wurtzite AlN, titanium dopant on an aluminum site (TiAl), charge -1, spin 1, about C3v symmetry, nucleus: Al with 4 N at 1.84 to 1.92 Å, 3.22 Å from the atom with the most spin, mean of 3 alike by DD-PBE0 on HSE06 geometries -> quadrupole coupling eQVzz/h of ²⁷Al -5.40 MHz, net spin on the atom (in its Voronoi cell) 0.011 electrons
corundum (Al2O3), chlorine dopant on an oxygen site neighboring a fluorine dopant on an oxygen site (ClO–FO), charge +1, spin 1/2, about C1 symmetry, nucleus: Al with 5 O at 1.80 to 2.20 Å, with the most spin by r2SCAN on HSE06 geometries (remark: this charge is never the stable one) -> quadrupole coupling eQVzz/h of ²⁷Al -5.73 MHz, net spin on the atom (in its Voronoi cell) 0.237 electrons